Calculated properties

Calculations on Ba2Si2Te5 in Pna21 with r²SCAN+rVV10 yield a mean atomic volume of 34 Å³/atom.